First-principles data

EuYbHg2Bi4 (I4mm) | r²SCAN+rVV10 | mean atoms-in-molecules (AIM) basin volume for Eu 20.8 Å^3 | mean atoms-in-molecules (AIM) basin volume for Yb 17.9 Å^3 | mean atoms-in-molecules (AIM) basin volume for Hg 27.2 Å^3 | mean atoms-in-molecules (AIM) basin volume for Bi 32.4 Å^3
tetragonal SrPbHg$_{2}$F$_{8}$ (No. 119) | r²SCAN | mean atoms-in-molecules (AIM) basin volume for Sr 16.2 Å^3 | mean atoms-in-molecules (AIM) basin volume for Pb 20.1 Å^3 | mean atoms-in-molecules (AIM) basin volume for Hg 17.8 Å^3 | mean atoms-in-molecules (AIM) basin volume for F 14.0 Å^3
LiY2Ir (Fm-3m) | r²SCAN | mean atoms-in-molecules (AIM) basin volume for Li 3.7 Å^3 | mean atoms-in-molecules (AIM) basin volume for Y 17.8 Å^3 | mean atoms-in-molecules (AIM) basin volume for Ir 44.6 Å^3
Cu2TiS3 (P21/m) | r²SCAN+rVV10 | mean atoms-in-molecules (AIM) basin volume for Cu 12.2 Å^3 | mean atoms-in-molecules (AIM) basin volume for Ti 9.2 Å^3 | mean atoms-in-molecules (AIM) basin volume for S 24.5 Å^3
trigonal Mn$_{3}$Nb$_{6}$O$_{11}$ (No. 164) | r²SCAN+U | mean atoms-in-molecules (AIM) basin volume for Mn 11.4 Å^3 | mean atoms-in-molecules (AIM) basin volume for Nb 11.9 Å^3 | mean atoms-in-molecules (AIM) basin volume for O 12.7 Å^3
tetragonal Ag$_{2}$AlSnSe$_{4}$ (No. 82) | r²SCAN+rVV10 | mean atoms-in-molecules (AIM) basin volume for Ag 23.8 Å^3 | mean atoms-in-molecules (AIM) basin volume for Al 6.5 Å^3 | mean atoms-in-molecules (AIM) basin volume for Sn 25.8 Å^3 | mean atoms-in-molecules (AIM) basin volume for Se 33.8 Å^3
orthorhombic PbVO$_{3}$Cl (No. 62) | r²SCAN+rVV10 | mean atoms-in-molecules (AIM) basin volume for Pb 21.0 Å^3 | mean atoms-in-molecules (AIM) basin volume for V 6.9 Å^3 | mean atoms-in-molecules (AIM) basin volume for O 13.6 Å^3 | mean atoms-in-molecules (AIM) basin volume for Cl 24.5 Å^3
trigonal KBaVF$_{6}$ (No. 156) | r²SCAN+U | mean atoms-in-molecules (AIM) basin volume for K 17.5 Å^3 | mean atoms-in-molecules (AIM) basin volume for Ba 22.5 Å^3 | mean atoms-in-molecules (AIM) basin volume for V 7.6 Å^3 | mean atoms-in-molecules (AIM) basin volume for F 13.5 Å^3
monoclinic C$_{10}$H$_{12}$CoN$_{2}$O$_{6}$S (No. 15) | r²SCAN+rVV10 | mean atoms-in-molecules (AIM) basin volume for N 12.7 Å^3 | mean atoms-in-molecules (AIM) basin volume for H 4.6 Å^3 | mean atoms-in-molecules (AIM) basin volume for Co 9.3 Å^3 | mean atoms-in-molecules (AIM) basin volume for C 10.0 Å^3 | mean atoms-in-molecules (AIM) basin volume for O 16.6 Å^3 | mean atoms-in-molecules (AIM) basin volume for S 3.7 Å^3
trigonal RbPbLaBr$_{6}$ (No. 163) | r²SCAN+rVV10 | mean atoms-in-molecules (AIM) basin volume for Rb 29.7 Å^3 | mean atoms-in-molecules (AIM) basin volume for Pb 25.3 Å^3 | mean atoms-in-molecules (AIM) basin volume for La 21.9 Å^3 | mean atoms-in-molecules (AIM) basin volume for Br 44.9 Å^3
Mn2FeReO6 (P21/c) | r²SCAN+U | mean atoms-in-molecules (AIM) basin volume for Mn 9.9 Å^3 | mean atoms-in-molecules (AIM) basin volume for Fe 9.1 Å^3 | mean atoms-in-molecules (AIM) basin volume for Re 9.4 Å^3 | mean atoms-in-molecules (AIM) basin volume for O 11.6 Å^3
Ni2ZnSi2 (P-3m1) | r²SCAN | mean atoms-in-molecules (AIM) basin volume for Ni 12.2 Å^3 | mean atoms-in-molecules (AIM) basin volume for Zn 11.2 Å^3 | mean atoms-in-molecules (AIM) basin volume for Si 13.3 Å^3
trigonal Rb$_{2}$K$_{6}$Au$_{2}$O (No. 162) | r²SCAN | mean atoms-in-molecules (AIM) basin volume for Rb 91.3 Å^3 | mean atoms-in-molecules (AIM) basin volume for K 29.9 Å^3 | mean atoms-in-molecules (AIM) basin volume for Au 64.1 Å^3 | mean atoms-in-molecules (AIM) basin volume for O 23.6 Å^3
orthorhombic Ti$_{3}$Mo$_{2}$Si$_{3}$ (No. 38) | r²SCAN | mean atoms-in-molecules (AIM) basin volume for Ti 10.1 Å^3 | mean atoms-in-molecules (AIM) basin volume for Mo 17.6 Å^3 | mean atoms-in-molecules (AIM) basin volume for Si 17.5 Å^3
monoclinic Ti$_{4}$Cr$_{2}$C$_{3}$As$_{3}$ (No. 15) | r²SCAN | mean atoms-in-molecules (AIM) basin volume for Ti 8.8 Å^3 | mean atoms-in-molecules (AIM) basin volume for Cr 9.4 Å^3 | mean atoms-in-molecules (AIM) basin volume for C 12.8 Å^3 | mean atoms-in-molecules (AIM) basin volume for As 20.1 Å^3
monoclinic GdNi$_{2}$O$_{4}$ (No. 15) | r²SCAN+U | mean atoms-in-molecules (AIM) basin volume for Gd 13.7 Å^3 | mean atoms-in-molecules (AIM) basin volume for Ni 9.2 Å^3 | mean atoms-in-molecules (AIM) basin volume for O 11.4 Å^3
Rb3OCl (Pnma) | r²SCAN+rVV10 | mean atoms-in-molecules (AIM) basin volume for Rb 28.2 Å^3 | mean atoms-in-molecules (AIM) basin volume for O 21.4 Å^3 | mean atoms-in-molecules (AIM) basin volume for Cl 36.3 Å^3
orthorhombic IrGe (No. 62) | r²SCAN | mean atoms-in-molecules (AIM) basin volume for Ir 18.5 Å^3 | mean atoms-in-molecules (AIM) basin volume for Ge 12.7 Å^3
tetragonal La$_{2}$MnIr$_{4}$Ga$_{3}$ (No. 115) | r²SCAN | mean atoms-in-molecules (AIM) basin volume for La 20.6 Å^3 | mean atoms-in-molecules (AIM) basin volume for Mn 12.7 Å^3 | mean atoms-in-molecules (AIM) basin volume for Ir 23.8 Å^3 | mean atoms-in-molecules (AIM) basin volume for Ga 13.4 Å^3
CoAuSe4 (P2/m) | r²SCAN | mean atoms-in-molecules (AIM) basin volume for Co 10.7 Å^3 | mean atoms-in-molecules (AIM) basin volume for Au 22.1 Å^3 | mean atoms-in-molecules (AIM) basin volume for Se 23.2 Å^3
trigonal ThPaNi$_{2}$As$_{2}$ (No. 164) | r²SCAN | mean atoms-in-molecules (AIM) basin volume for Th 22.7 Å^3 | mean atoms-in-molecules (AIM) basin volume for Pa 20.3 Å^3 | mean atoms-in-molecules (AIM) basin volume for Ni 14.7 Å^3 | mean atoms-in-molecules (AIM) basin volume for As 20.4 Å^3
monoclinic C$_{6}$H$_{14}$F$_{4}$HfN$_{2}$O$_{2}$ (No. 15) | r²SCAN+rVV10 | mean atoms-in-molecules (AIM) basin volume for N 11.0 Å^3 | mean atoms-in-molecules (AIM) basin volume for H 5.9 Å^3 | mean atoms-in-molecules (AIM) basin volume for Hf 9.9 Å^3 | mean atoms-in-molecules (AIM) basin volume for C 8.1 Å^3 | mean atoms-in-molecules (AIM) basin volume for O 15.6 Å^3 | mean atoms-in-molecules (AIM) basin volume for F 17.1 Å^3
orthorhombic LiBaNpN$_{3}$ (No. 63) | r²SCAN | mean atoms-in-molecules (AIM) basin volume for Li 2.6 Å^3 | mean atoms-in-molecules (AIM) basin volume for Ba 24.4 Å^3 | mean atoms-in-molecules (AIM) basin volume for Np 15.5 Å^3 | mean atoms-in-molecules (AIM) basin volume for N 15.5 Å^3
monoclinic Rb$_{3}$BiCl$_{6}$ (No. 14) | r²SCAN+rVV10 | mean atoms-in-molecules (AIM) basin volume for Rb 28.7 Å^3 | mean atoms-in-molecules (AIM) basin volume for Bi 20.1 Å^3 | mean atoms-in-molecules (AIM) basin volume for Cl 37.2 Å^3
cubic SrIrP (No. 198) | r²SCAN | mean atoms-in-molecules (AIM) basin volume for Sr 18.4 Å^3 | mean atoms-in-molecules (AIM) basin volume for Ir 25.8 Å^3 | mean atoms-in-molecules (AIM) basin volume for P 19.5 Å^3
monoclinic LaCuZn$_{11}$ (No. 12) | r²SCAN | mean atoms-in-molecules (AIM) basin volume for La 21.6 Å^3 | mean atoms-in-molecules (AIM) basin volume for Cu 14.0 Å^3 | mean atoms-in-molecules (AIM) basin volume for Zn 15.1 Å^3
tetragonal Mg$_{9}$In$_{2}$Sn (No. 123) | r²SCAN | mean atoms-in-molecules (AIM) basin volume for Mg 10.7 Å^3 | mean atoms-in-molecules (AIM) basin volume for In 56.6 Å^3 | mean atoms-in-molecules (AIM) basin volume for Sn 56.9 Å^3
rhombohedral SrBi$_{2}$ScO$_{6}$ (No. 146) | r²SCAN | mean atoms-in-molecules (AIM) basin volume for Sr 16.8 Å^3 | mean atoms-in-molecules (AIM) basin volume for Bi 17.7 Å^3 | mean atoms-in-molecules (AIM) basin volume for Sc 8.9 Å^3 | mean atoms-in-molecules (AIM) basin volume for O 15.1 Å^3
C5H7O2Tl (Iba2) | r²SCAN+rVV10 | mean atoms-in-molecules (AIM) basin volume for Tl 29.4 Å^3 | mean atoms-in-molecules (AIM) basin volume for H 6.2 Å^3 | mean atoms-in-molecules (AIM) basin volume for C 9.0 Å^3 | mean atoms-in-molecules (AIM) basin volume for O 15.3 Å^3
tetragonal GaCrRhO$_{6}$ (No. 102) | r²SCAN | mean atoms-in-molecules (AIM) basin volume for Ga 6.8 Å^3 | mean atoms-in-molecules (AIM) basin volume for Cr 6.6 Å^3 | mean atoms-in-molecules (AIM) basin volume for Rh 10.4 Å^3 | mean atoms-in-molecules (AIM) basin volume for O 10.9 Å^3
tetragonal Ca$_{6}$ZnAl (No. 139) | r²SCAN | mean atoms-in-molecules (AIM) basin volume for Ca 28.5 Å^3 | mean atoms-in-molecules (AIM) basin volume for Zn 46.3 Å^3 | mean atoms-in-molecules (AIM) basin volume for Al 53.4 Å^3
ZrGa2 (Imma) | r²SCAN | mean atoms-in-molecules (AIM) basin volume for Zr 15.9 Å^3 | mean atoms-in-molecules (AIM) basin volume for Ga 18.2 Å^3